Compound, Case, Theory, Remark, ΔBE(O 1s) relative to the O mean in the defect-free film [eV]
glassy InGaZnO4, "O atom (neighbours Ga at 1.88 Å (which has 4 O), Zn at 1.97 Å (4 O), In at 2.06 Å (4 O); 2.78 Å from the defect) at an O vacancy (charge +2; the missing O was bonded to 3 In and 1 Ga; nearest metals Ga at 2.1 Å, In at 2.3 Å, In at 2.4 Å, In at 2.5 Å and Zn at 3.1 Å)", r2SCAN ΔSCF, "not checked against measurements; a learned potential made the glass; includes a lasting rearrangement of the glass; without the cell's charged background, about 0.2 eV higher per unit of positive charge", 0.40